Calculated properties

| compound | space group | case | measured | theory | remark | result |
|---|---|---|---|---|---|---|
| ordered InAs0.8Sb0.2 | I-4 | - | - | PBEsol | - | shear modulus (Hill average) 24.88 GPa; Young's modulus (Hill average) 64.49 GPa; elastic constant C11 80.36 GPa; elastic constant C12 35.64 GPa; elastic constant C13 41.83 GPa; elastic constant C33 74.64 GPa |
| Li2LaScTe4 | P2/m | constrained to the Li2LaYTe4 lattice | - | PBEsol | without LO-TO splitting | highest zone-center phonon 237 cm⁻¹ |
| ordered W0.5Mo0.5O2 | Imm2 | - | - | PBEsol | - | density 5.644 g/cm³; mean distance to the nearest neighbour 1.887 Å; lattice constant a 4.062 Å; lattice constant b 6.014 Å; lattice constant c 8.282 Å; mean distance from the Mo site to its 5 nearest neighbours 1.967 Å |
| Pb5SSe3Te | R3m | - | - | HSE06 | - | calculated smallest direct gap 0.850 eV |
| NaTlS | P3m1 | - | - | MACE-MPA-0 (machine-learned potential) | - | lowest optical phonon at the zone centre (negative if imaginary) 94.57 cm⁻¹ |
| Mg2Y6Ga3Si | I4mm | - | - | SevenNet-l3i5 (machine-learned potential) | without LO-TO splitting | highest zone-center phonon 211 cm⁻¹ |
| Sr2NiCuSb2 | P-6m2 | - | - | HSE06 | - | volume 25.9 Å³ per atom |
| Mn3Rh | Pm-3m | ε_biax = +2.25% in the (001) plane | unstrained Mn3Rh (phase not stated): ordered moment = 3.6 μB (for Mn, 77 K, neutron diffraction) | PBEsol | doubtful | density of states within about 0.2 eV of the Fermi level 0.869 states/eV per atom; mean Fermi velocity 3.692 10⁵ m/s; spin polarisation near the Fermi level -18.37 %; largest spin moment on one atom 2.499 μB; energy relative to the unstrained cell -103.7 meV/atom; mean in-plane stress, positive in tension 0.863 GPa |
| LiPd2Sn | Fm-3m | - | - | r2SCAN | - | density of states within about 0.2 eV of the Fermi level 0.377 states/eV per atom; mean Fermi velocity 9.210 10⁵ m/s |
| Pb6CdSe7 | I4/mmm | - | - | HSE06 | - | volume 28.6 Å³ per atom |
| NbCo2Cu | Fm-3m | - | - | PBEsol | without LO-TO splitting | highest zone-center phonon 251 cm⁻¹ |
| Ba2Zn3Al | Cm | - | - | HSE06 | - | calculated band gap 0.00 eV |